Ru transport along the coincidence interface of Rh(111) with TaN(0001) of WC type, Ta-terminated (16:13 surface unit cells, twist angle 13.9°, in-plane strain in TaN of 1.5% and 1.5%) was studied in DFT-PBEsol (remark: the same calculation in r2SCAN missed its lab check; an idealized interface; not relaxed in its magnetic state), where its energy change on segregation from the lowest-energy site in bulk Rh (negative if energetically favourable) equals 0.06 eV.
A Ta atom (bonded to 5 N, and to 3 W of the surface) of intact adsorbed Ta(NMe2)5 on clean W(110) (θ = 0.88 nm⁻²) was studied in RPBE ΔSCF on r2SCAN+rVV10 geometries (remark: its lab check passed, but had no case like this; partly dissociated, with a bond stretched by over 18%; its calibration, in a metal, may not carry over; at best metastable, as a reacted form is lower; less sure for a transition metal in a compound), where its Ta 4f7/2 core-level binding energy relative to E_F (calibrated against one experimental peak) equals 23.68 eV.